Ni4Pt4Cu (I4/mmm) (-1.5% biaxial strain in the (110) plane) was studied in MACE-MPA-0 (machine-learned potential), where its volume equals 13.2 Å³/atom.